Computed values

Crystal & Symmetry & System & Functional & Remark & Result \\
\hline
gaseous TaCl4(OiPr)⁺ & - & doublet, cation of: tetrachloro(isopropoxo)tantalum & ωB97X-D3(BJ) & - & distance from the Ta centre to the nearest ligand Cl atom 2.244 angstrom; longest center-to-ligand Ta–Cl distance 2.424 angstrom; Ta–O distance 1.768 angstrom; minimum bond angle θ(Cl–Ta–Cl) 63 deg; maximum bond angle θ(Cl-Ta-Cl) 143 deg; smallest Cl–Ta–O bond angle 105 deg \\
amorphous InGaZnO4 quenched at 270 K/ps & - & O atom (bonded to 3 In; 3.35 Å from the defect) at interstitial H (charge -1; as H on metal; nearest metals In at 1.7 Å, Zn at 3.0 Å, Ga at 3.2 Å, Zn at 3.4 Å and Zn at 3.5 Å) & HSE06 on r²SCAN geometries & such values missed their lab check; a learned potential made the glass; usually not the lowest form at this charge & ¹⁷O quadrupole coupling constant (C_Q) 5.58 MHz \\
wurtzite-type ZnO(10-10), clean surface & - & reaction Zn* + CH3SH(g) → Zn(SCH3)* + H* (on O) at a top Zn atom (originally bonded to 3 O), 1.34 nm² cell & HSE06-D3(BJ)//r²SCAN+rVV10 & not checked against measurements & reaction energy for uptake of the ligand -2.09 eV \\
stepped H-terminated 4H-SiC(0001) surface with bilayer-high steps & - & reaction SiH3(g) + H* → SiH4(g) (abstraction by a radical) at a surface C atom at a step's edge, 2.62 nm² cell & rev-vdW-DF2//r²SCAN+rVV10 & not checked against measurements & precursor-state adsorption energy before reaction (negative = bound) -0.24 eV; net reaction energy including product desorption, from separated reactants to separated products 0.43 eV; E_rxn with the gaseous product still adsorbed, relative to the separated reactants 0.20 eV; product desorption energy 0.22 eV \\
Ru(0001)-(2×2) with 0.25 ML of O in hcp sites & - & C atom (in C8H13Pt; bonded to H, 2 C and Pt; one of 4 alike) of the adsorbed product of the step Pt(MeCp)Me3 → Pt(MeCp)Me2* + Me*, coverage 0.99 per nm² & r²SCAN+rVV10 & the product may have lower forms & d(C–H) 1.08 angstrom; shortest C–C bond length 1.42 angstrom; longest C–C bond 1.43 angstrom; d(C–Pt) 2.36 angstrom; height above the topmost non-hydrogen atom of the adsorbate-free surface 2.3 angstrom \\
monoclinic Ga2O3 & - & Be-H pair (Be_Ga–H_i), charge 0, at a 4-fold site of Ga, Cs symmetry, local vibrational mode: the 2nd highest of 3, a bend or wag of H across its bond to O & DFT (r2SCAN) & - & Δω_harm (¹⁶O → ¹⁸O at an O site 0.97 Å from the defect H) -1.5 1/cm \\
the gas-phase dissociative ionization e⁻ + AgCl(PMe3) → Ag(PMe3) + Cl⁺ + 2 e⁻ & - & - & r²SCAN-D4//ωB97X-D3(BJ) & not checked against measurements & thermodynamic threshold energy at 0 K 17.61 eV \\
adsorbate-free W (110) facet & - & surface W atom (bonded to 10 W, and to 2 N of the adsorbate; level with the adsorbate-free surface's top heavy atom; one of 2 alike) beside intact adsorbed N2, coverage 0.88 per nm² & RPBE ΔSCF on r²SCAN+rVV10 geometries & its lab check passed, but had no case like this & W 4f7/2 BE (vs. EF, one-point calibration to experiment) 31.50 eV; XPS chemical shift of W 4f7/2 from the substrate component 0.11 eV \\
Mo & Im-3m & free-standing 1.1 nm thick (100) film, 7 atomic layers, with 10.1 Cl atoms/nm² adsorbed in an ordered layer on the top face, 300 K, current along [001] & PBEsol on rescaled r²SCAN geometries & not checked against measurements; the adsorbed atoms are so close that they probably repel and overlap & ballistic-limit G/W (chemical potential shift Δμ = -0.2 eV) 12.4 G₀/nm; ballistic-limit G/W (chemical potential shift Δμ = -0.1 eV) 12.7 G₀/nm; ballistic-limit G/W (chemical potential shift Δμ = +0.1 eV) 13.0 G₀/nm; ballistic-limit G/W (chemical potential shift Δμ = +0.2 eV) 13.1 G₀/nm \\
Hf0.5Zr0.5O2 (polar orthorhombic Pca2₁) doped with Mg on 6.25% of the cation sublattice and charge-balanced by vacancies on 3.12% of O sites & - & (111) film at 0% biaxial strain, one quasi-random Hf15Zr15Mg2O62 cell, single domain, axis 1 the long one and 3 along the polarization as counted from fluorite & r²SCAN+rVV10 & not checked against measurements & piezoelectric coefficient e33 -0.91 C m⁻²; piezoelectric coefficient e31 -0.69 C m⁻²; piezoelectric coefficient e32 -1.17 C m⁻²; piezoelectric coefficient e15 -0.01 C m⁻²; piezoelectric coefficient e24 0.70 C m⁻² \\
gas-phase reaction Hf(CH3CH(CH3)O)4 + SiH3OH → Hf(CH3CH(CH3)O)3(OSiH3) + CH3CH(CH3)OH & - & second reactant: a molecular model of a lone silanol, in its smallest model; surface modeled: silica & PBE0-D3(BJ)//ωB97X-D3(BJ) & not checked against measurements; the saddle lies below the separated products & ΔH‡(298 K) relative to separated reactants on the singlet surface -43.2 kJ/mol \\
amorphous Si3N4 with surface densities of 4.3 NH2 and 4.3 NH per nm² & - & reaction N-H* + Ru(C6H6)(chd) → N-Ru(C6H6)(chd·H)* (Ru(C6H6)(chd) = (benzene)(1,3-cyclohexadiene)ruthenium) at a full inhibitor layer of acetic acid (bound by AcOH + NH2* → C2H3O2* + NH3; 4.3 per nm²), less one molecule per cell,, 1.16 nm² cell, gas at 10 Pa & transition-state theory on r²SCAN+rVV10 & not checked against measurements; a spectator ligand has slipped on or left its metal; its edge-sharing tetrahedra may be unusually reactive; one patch of a glass that a learned potential made; the product can fall back, so it assumes a further step that takes 1 s; the slab has a lower form; with estimated vibrations & log10(r_net / s⁻¹) per site at 150 °C, competing reactions neglected -19.7; log10(r_net / s⁻¹) per site at 250 °C, competing reactions neglected -18.9; log10(r_net / s⁻¹) per site at 350 °C, competing reactions neglected -18.3 \\
cleavage of chlorine from surface-bound SiClF3, with SiF3 and Cl both staying adsorbed, on Mo5Si3(110) terminated by silicon & - & - & rev-vdW-DF2 & - & Si-Cl bond length in the transition state (breaking bond) 2.19 angstrom; magnitude of the TS imaginary frequency with the slab atoms held fixed 80 1/cm; net atomic Bader charges summed over the adsorbate in the transition state -0.27 e; ZPE correction to the forward barrier -0.02 eV \\
W_5 on TiN(111) whose next N layer is fully replaced by O & - & lowest form found, unreacted with the surface & RPBE & the same calculation in r2SCAN+rVV10 missed its lab check; rests on an intact structure that is metastable against reacting with the surface; an idealized termination & energy cost of dividing into two surface-bound clusters with 3 and 2 atoms 4.21 eV \\
interstitial Al in amorphous TiO2 & - & charge +3, mean over cells & DFT (r2SCAN) & a learned potential made the glass & Bader charge of Al at the migration saddle point 2.58 e; total magnetization at the diffusion saddle point 0 Bohr magnetons; shortest interatomic distance to Al at the migration transition state 1.73 angstrom; deformation energy of the glass at the diffusion transition state 5.41 eV \\
rutile cell of 8 TiO2 formula units with 2 Ti replaced with Al and 1 O atom removed & - & lowest arrangement found, (001) film at +2% biaxial strain, space group Cm & DFT-PBEsol & not checked against measurements & lowest zone-centre optical mode frequency (23-atom cell, LO–TO splitting neglected) 90 1/cm; max. optical phonon freq. at Γ (23-atom cell, no NAC) 848 1/cm \\